Relaxed structures from a DFT study of the ligand transfer F* + SiCl2(CH3)2 → Cl* + SiFCl(CH3)2, which hands Cl to a top Ga atom (originally bonded to 6 F) on GaF3(01-12) at its sixfold site

They can include metastable forms and reference structures, such as a clean host or a free molecule. Learned potentials proposed many of the starting structures, and made any amorphous part.

A slab (C2Cl2F144Ga48H6Si), relaxed in r2SCAN+rVV10 with the first 56 atoms held:
203
Lattice="14.2072 0 0 0.9766 14.1736 0 0 0 27.5" pbc="T T F"
F 6.819 0.623 6
F 13.922 0.623 6
F 3.511 4.167 6.001
F 10.614 4.166 6
F 7.306 7.71 6
F 14.411 7.71 6
F 3.999 11.253 6
F 11.103 11.253 6
F 2.131 0.551 7.268
F 9.235 0.551 7.268
F 4.355 1.89 7.332
F 11.459 1.89 7.331
F 5.927 4.095 7.269
F 13.031 4.095 7.268
F 1.047 5.433 7.332
F 8.151 5.433 7.331
F 2.62 7.638 7.269
F 9.723 7.638 7.268
F 4.843 8.977 7.332
F 11.947 8.977 7.331
F 6.415 11.182 7.269
F 13.519 11.181 7.269
F 1.536 12.52 7.332
F 8.639 12.52 7.331
Ga 0.254 0.226 7.605
Ga 7.357 0.226 7.605
Ga 4.05 3.77 7.606
Ga 11.153 3.77 7.605
Ga 0.742 7.313 7.606
Ga 7.846 7.313 7.605
Ga 4.538 10.857 7.605
Ga 11.642 10.857 7.605
Ga 3.792 0.278 8.02
Ga 10.896 0.278 8.02
Ga 0.484 3.821 8.02
Ga 7.588 3.821 8.02
Ga 4.28 7.365 8.02
Ga 11.384 7.365 8.02
Ga 0.973 10.908 8.02
Ga 8.076 10.908 8.02
F 7.137 2.047 8.249
F 14.241 2.047 8.249
F 2.252 3.317 8.225
F 9.355 3.317 8.225
F 3.829 5.591 8.25
F 10.933 5.591 8.249
F 6.048 6.86 8.226
F 13.151 6.86 8.225
F 7.626 9.134 8.249
F 14.729 9.134 8.25
F 2.74 10.403 8.225
F 9.844 10.403 8.225
F 4.318 12.678 8.249
F 11.421 12.678 8.249
F 6.536 13.947 8.225
F 13.639 13.947 8.225
F 4.571 3.446 9.464
F 11.678 3.443 9.464
F 1.269 6.99 9.463
F 8.346 7.011 9.492
F 5.06 10.535 9.465
F 12.167 10.534 9.463
F 1.752 14.079 9.466
F 8.856 14.071 9.463
F 3.418 0.879 9.71
F 10.522 0.879 9.71
F 7.215 4.416 9.71
F 14.319 4.422 9.71
F 3.926 7.964 9.716
F 11.016 7.971 9.707
F 7.701 11.5 9.713
F 14.806 11.514 9.708
F 13.369 7.976 10.847
F 5.769 0.884 10.859
F 12.873 0.887 10.86
F 1.015 2.245 10.876
F 8.119 2.232 10.864
F 2.463 4.429 10.858
F 9.569 4.419 10.858
F 4.814 5.787 10.88
F 11.929 5.78 10.863
F 6.268 7.98 10.918
F 1.504 9.334 10.869
F 8.607 9.321 10.911
F 2.948 11.522 10.857
F 10.053 11.513 10.851
F 5.297 12.875 10.872
F 12.402 12.873 10.874
Ga 0.47 0.47 11.218
Ga 7.573 0.461 11.214
Ga 4.269 4.011 11.214
Ga 11.373 4.011 11.216
Ga 0.962 7.557 11.213
Ga 4.752 11.098 11.216
Ga 11.855 11.095 11.214
Ga 8.07 7.544 11.281
Ga 4.026 0.473 11.479
Ga 11.13 0.472 11.479
Ga 0.72 4.019 11.479
Ga 7.825 4.004 11.475
Ga 4.52 7.561 11.495
Ga 11.628 7.555 11.469
Ga 1.206 11.106 11.475
Ga 8.31 11.098 11.479
F 9.322 0.05 11.828
F 2.217 0.055 11.83
F 3.732 2.301 11.838
F 10.842 2.3 11.84
F 6.013 3.583 11.822
F 13.121 3.596 11.83
F 0.429 5.848 11.838
F 7.524 5.819 11.844
F 2.706 7.14 11.823
F 9.835 7.105 11.813
F 4.212 9.395 11.84
F 11.332 9.384 11.835
F 6.498 10.688 11.835
F 13.605 10.687 11.825
F 0.913 12.935 11.84
F 8.017 12.929 11.835
F 0.102 1.108 12.989
F 7.202 1.092 12.986
F 3.894 4.642 12.982
F 11.008 4.645 12.987
F 0.597 8.196 12.982
F 4.381 11.746 12.982
F 11.485 11.74 12.981
F 7.77 8.123 13.071
F 4.56 0.13 13.237
F 11.673 0.134 13.236
F 8.367 3.623 13.222
F 1.253 3.678 13.238
F 12.196 7.207 13.212
F 1.741 10.768 13.232
F 8.864 10.789 13.23
F 5.031 7.224 13.253
F 9.583 1.024 14.443
F 6.276 4.55 14.437
F 8.652 5.925 14.405
F 2.968 8.115 14.441
F 10.114 8.124 14.397
F 12.467 9.537 14.441
F 6.759 11.681 14.448
F 13.864 11.667 14.448
F 2.477 1.024 14.461
F 4.86 2.432 14.472
F 11.96 2.445 14.486
F 13.379 4.57 14.472
F 1.556 5.984 14.476
F 5.332 9.537 14.475
F 2.029 13.078 14.479
F 9.147 13.071 14.501
Ga 0.672 0.702 14.678
Ga 7.781 0.696 14.674
Ga 4.475 4.231 14.666
Ga 11.575 4.246 14.681
Ga 1.167 7.783 14.67
Ga 4.96 11.337 14.667
Ga 12.061 11.325 14.666
Ga 8.335 7.724 14.822
Ga 4.281 0.677 15.096
Ga 11.38 0.678 15.092
Ga 0.979 4.223 15.096
Ga 8.084 4.213 15.064
Ga 4.764 7.773 15.127
Ga 11.878 7.773 15.054
Ga 1.451 11.312 15.088
Ga 8.559 11.303 15.081
F 6.593 7.305 15.346
F 6.137 0.242 15.373
F 13.236 0.251 15.377
F 0.518 2.373 15.441
F 7.628 2.364 15.437
F 2.831 3.774 15.363
F 9.938 3.787 15.384
F 4.308 5.898 15.43
F 11.414 5.931 15.423
F 13.731 7.328 15.36
F 1.007 9.458 15.43
F 8.072 9.488 15.383
F 3.307 10.896 15.354
F 10.424 10.867 15.376
F 4.801 13.003 15.444
F 11.904 12.998 15.429
F 3.936 1.242 16.706
F 11.014 1.225 16.703
F 7.704 4.741 16.687
F 0.644 4.785 16.709
F 8.918 7.331 16.664
F 11.59 8.374 16.671
F 8.216 11.83 16.712
F 1.097 11.86 16.703
Cl 4.314 8.418 17.128
H 8.698 9.866 18.262
Si 8.965 7.438 18.35
H 10.41 9.407 18.369
H 7.125 5.854 18.623
H 6.537 7.527 18.554
C 9.408 9.175 18.726
Cl 10.43 6.114 18.834
C 7.326 6.877 18.939
H 9.373 9.334 19.806
H 7.301 6.923 20.03

A slab (C2Cl2F144Ga48H6Si), relaxed in r2SCAN+rVV10 with the first 56 atoms held:
203
Lattice="14.2072 0 0 0.9766 14.1736 0 0 0 27.5" pbc="T T F"
F 6.819 0.623 6
F 13.922 0.623 6
F 3.511 4.167 6.001
F 10.614 4.166 6
F 7.306 7.71 6
F 14.411 7.71 6
F 3.999 11.253 6
F 11.103 11.253 6
F 2.131 0.551 7.268
F 9.235 0.551 7.268
F 4.355 1.89 7.332
F 11.459 1.89 7.331
F 5.927 4.095 7.269
F 13.031 4.095 7.268
F 1.047 5.433 7.332
F 8.151 5.433 7.331
F 2.62 7.638 7.269
F 9.723 7.638 7.268
F 4.843 8.977 7.332
F 11.947 8.977 7.331
F 6.415 11.182 7.269
F 13.519 11.181 7.269
F 1.536 12.52 7.332
F 8.639 12.52 7.331
Ga 0.254 0.226 7.605
Ga 7.357 0.226 7.605
Ga 4.05 3.77 7.606
Ga 11.153 3.77 7.605
Ga 0.742 7.313 7.606
Ga 7.846 7.313 7.605
Ga 4.538 10.857 7.605
Ga 11.642 10.857 7.605
Ga 3.792 0.278 8.02
Ga 10.896 0.278 8.02
Ga 0.484 3.821 8.02
Ga 7.588 3.821 8.02
Ga 4.28 7.365 8.02
Ga 11.384 7.365 8.02
Ga 0.973 10.908 8.02
Ga 8.076 10.908 8.02
F 7.137 2.047 8.249
F 14.241 2.047 8.249
F 2.252 3.317 8.225
F 9.355 3.317 8.225
F 3.829 5.591 8.25
F 10.933 5.591 8.249
F 6.048 6.86 8.226
F 13.151 6.86 8.225
F 7.626 9.134 8.249
F 14.729 9.134 8.25
F 2.74 10.403 8.225
F 9.844 10.403 8.225
F 4.318 12.678 8.249
F 11.421 12.678 8.249
F 6.536 13.947 8.225
F 13.639 13.947 8.225
F 4.574 3.444 9.465
F 11.675 3.445 9.464
F 1.242 7.011 9.494
F 8.372 6.986 9.459
F 5.062 10.535 9.463
F 12.163 10.536 9.466
F 1.753 14.073 9.463
F 8.856 14.077 9.466
F 3.419 0.879 9.71
F 10.521 0.878 9.71
F 7.218 4.421 9.711
F 14.319 4.416 9.711
F 3.915 7.961 9.712
F 11.025 7.973 9.709
F 7.703 11.512 9.709
F 14.803 11.502 9.712
F 5.77 0.885 10.86
F 12.872 0.885 10.858
F 1.016 2.235 10.867
F 8.119 2.241 10.876
F 2.465 4.421 10.861
F 9.568 4.427 10.862
F 4.826 5.779 10.873
F 11.916 5.785 10.868
F 6.26 7.971 10.852
F 13.375 7.982 10.915
F 1.501 9.322 10.913
F 8.607 9.332 10.864
F 2.948 11.516 10.852
F 10.051 11.52 10.858
F 5.298 12.873 10.872
F 12.4 12.874 10.873
Ga 0.469 0.463 11.213
Ga 7.574 0.466 11.218
Ga 4.27 4.01 11.216
Ga 11.374 4.011 11.217
Ga 8.063 7.554 11.206
Ga 4.75 11.096 11.214
Ga 11.855 11.097 11.218
Ga 0.968 7.546 11.285
Ga 4.027 0.471 11.478
Ga 11.13 0.473 11.479
Ga 0.721 4.007 11.477
Ga 7.825 4.016 11.48
Ga 4.523 7.554 11.485
Ga 11.621 7.56 11.477
Ga 1.205 11.1 11.478
Ga 8.31 11.102 11.477
F 2.218 0.051 11.827
F 9.321 0.053 11.829
F 3.738 2.3 11.841
F 10.837 2.3 11.838
F 6.018 3.591 11.829
F 13.118 3.587 11.828
F 0.42 5.822 11.848
F 7.534 5.844 11.84
F 2.729 7.108 11.825
F 9.809 7.134 11.808
F 4.222 9.387 11.832
F 11.316 9.391 11.838
F 6.501 10.684 11.824
F 13.6 10.69 11.835
F 0.912 12.932 11.834
F 8.018 12.931 11.841
F 0.097 1.097 12.984
F 7.206 1.1 12.99
F 3.902 4.645 12.988
F 11.008 4.642 12.989
F 7.697 8.196 12.967
F 4.387 11.744 12.981
F 11.478 11.744 12.983
F 0.683 8.122 13.082
F 4.57 0.134 13.235
F 11.665 0.131 13.236
F 1.256 3.633 13.229
F 8.367 3.67 13.235
F 5.054 7.212 13.24
F 12.147 7.206 13.223
F 1.756 10.789 13.228
F 8.844 10.761 13.236
F 2.481 1.024 14.44
F 6.285 4.569 14.444
F 1.543 5.93 14.437
F 10.073 8.128 14.378
F 5.342 9.526 14.41
F 13.856 11.69 14.445
F 9.578 1.016 14.459
F 4.868 2.441 14.486
F 11.956 2.437 14.475
F 13.38 4.553 14.487
F 8.692 5.971 14.475
F 3.008 8.107 14.504
F 12.443 9.541 14.469
F 6.76 11.647 14.459
F 2.042 13.073 14.492
F 9.13 13.064 14.494
Ga 8.291 7.771 14.644
Ga 0.677 0.695 14.67
Ga 7.775 0.69 14.68
Ga 4.485 4.244 14.672
Ga 11.573 4.237 14.681
Ga 4.957 11.32 14.667
Ga 12.058 11.332 14.668
Ga 1.206 7.726 14.848
Ga 4.277 0.676 15.09
Ga 11.382 0.676 15.094
Ga 0.988 4.206 15.077
Ga 8.084 4.217 15.09
Ga 4.793 7.78 15.118
Ga 11.855 7.769 15.069
Ga 1.446 11.31 15.076
Ga 8.558 11.291 15.098
F 6.65 7.279 15.3
F 13.666 7.31 15.332
F 6.131 0.244 15.38
F 13.239 0.243 15.37
F 0.529 2.358 15.441
F 7.621 2.366 15.435
F 2.849 3.779 15.375
F 9.932 3.77 15.378
F 11.393 5.912 15.429
F 8.111 9.433 15.427
F 0.953 9.498 15.385
F 3.311 10.876 15.362
F 10.414 10.878 15.37
F 4.803 12.996 15.429
F 11.898 13.001 15.441
F 4.328 5.915 15.453
F 3.908 1.229 16.7
F 11.036 1.236 16.706
F 0.669 4.708 16.721
F 7.714 4.769 16.7
F 1.681 7.348 16.737
F 11.415 8.346 16.655
F 1.111 11.84 16.708
F 8.193 11.832 16.712
Cl 4.646 8.512 17.138
H 1.092 9.838 18.238
Si 1.352 7.402 18.396
Cl 13.587 6.951 18.568
H 2.165 5.131 18.662
H 3.48 6.312 18.885
C 1.614 9.145 18.902
H 2.671 9.409 18.907
C 2.43 6.097 19.094
H 1.215 9.287 19.908
H 2.297 6.04 20.176
